compound & symmetry & method & result & experimental value \\
\hline
dizirconium carbide & R-3m & rev-vdW-DF2 & volume per atom 17.0 Å³ per atom & - \\
RbTlS & F-43m & r2SCAN+rVV10 & volume per atom 35.0 Å³ per atom & - \\
CuPt-ordered GaAs0.5P0.5 & R3m & HSEsol & calculated minimum direct energy gap 1.89 eV; mass per unit volume 4.84 g cm⁻³; decomposition energy (negative if stable) 10 meV per atom & GaAs0.5P0.5 (alloy, F-43m): smallest direct gap 2.04 eV (polycrystal, 1e+17 carriers per cm³, 300 K, electroreflectance) \\
CaMgCu2As2 & P21/m & HSE06 hybrid DFT & calculated minimum direct energy gap 0.75 eV & - \\